Computed values

crystal	space group	theory	remark	magnetic moment [μB/atom]	lab value
RhNb$_3$	Cmmm	r²SCAN	-	0.00	-
BiLaRa$_2$O$_6$	P$\bar{3}$m1	r²SCANh	-	0.00	-
CoLi$_2$H$_4$	I4/mmm	r²SCAN	-	0.00	-
MnCrO4	Cmmm	r²SCAN	-	0.00	Mn0.5Cr0.5O2 (alloy, orthorhombically distorted rutile, CaCl2 type, Pnnm): saturation moment per atom = 0.107 μB
BiPd$_2$Gd	I4/mmm	r²SCAN	-	0.00	-
L10 GaFeNi$_2$	I4/mmm	r²SCAN	-	1.04	GaFeNi2 (orthorhombic martensite): saturation moment per atom = 0.792 μB (5 K)
MnLi$_2$Cl$_4$	Imma	r²SCAN	-	0.00	-
SrNiO3	Pm-3m	r²SCAN+U	-	0.00	-
AgLuS2	P21/c	r²SCAN	-	0.00	-
wolframite-type TaGaO$_4$	P2/c	r²SCAN	-	0.00	-
CuHf$_5$Sb$_3$	P6$_3$/mcm	r²SCAN	-	0.00	-
Mn$_2$Y$_5$O$_{12}$	C2/m	GGA-PBE	-	0.26	-
AuPt$_2$Er	P4/mmm	r²SCAN	4f moments left out	0.00	-
IrMnSr$_2$O$_6$	I4/m	r²SCAN+U	-	0.20	-
Na3I2Cl	P-3m1	r²SCAN+rVV10	-	0.00	-
WBaO$_4$	I$\bar{4}$2m	HSE	-	0.00	-
Ir$_2$K$_6$O$_7$	C2/m	r²SCAN	-	0.00	-
ZnMnKAs$_2$	I$\bar{4}$m2	r²SCAN	-	0.80	-
Sr5Si3	I4/mcm	GGA-PBE	-	0.00	-
MnNaRb$_2$Cl$_6$	P2$_1$/c	PBE+U	-	0.40	-
V$_2$Ti$_2$LiO$_6$	C2	r²SCAN	-	0.09	-
VMnLa$_2$O$_6$	C2/m	r²SCAN+U	the magnetic order is undecided	0.00	-
chalcopyrite CuAlS2	I-42d	HSEsol	-	0.00	-
TmRbS$_2$	R$\bar{3}$m	r²SCAN+rVV10	4f moments left out	0.00	-
As$_4$O$_{15}$P$_4$	R3	r²SCAN+D4	-	0.00	-
Tl2PtF6	P-3m1	r²SCAN+rVV10	-	0.00	-
LaSbF$_6$	Cm	PBE0	-	0.00	-
TiCrO$_4$	I4$_1$md	r²SCAN	-	0.33	-
PtCoS$_2$Br$_2$	R$\bar{3}$m	r²SCAN+rVV10	the magnetic order is undecided	0.50	-
Cr$_2$NaKF$_6$	Pc	GGA-PBE	-	0.80	-
Li$_9$SbAs$_2$	R$\bar{3}$m	HSE	-	0.00	-
AgFeOBr2	Pca21	r²SCAN+U+rVV10	-	0.00	-